First-principles data

When AsBaGePd₂(001) (No. 139) is calculated with RPA, on RPBE's structures, the RPA adsorption energy of H is 0.01 eV.
We ran r²SCAN+rVV10 on pyrochlore Ge₂O₇Sc₂ and found that its enthalpy of formation is -2.85 eV/atom.
We ran DFT-r2SCAN on GeIn₂Te(110) (No. 122) and found that its VBM depth below vacuum is 4.81 eV.
When Pt3Si2 (Cmcm) is calculated with DFT-PBEsol, the volume is 14.8 Å³ per atom.